Computed values

Q: What does r2SCAN+rVV10 give for HF(ads) on clean Cu(100) (coverage 0.99 × 10¹⁴ cm⁻², molecular state) (remark: this method missed its lab check)?
A: The adsorption energy (negative if bound) is -0.25 eV.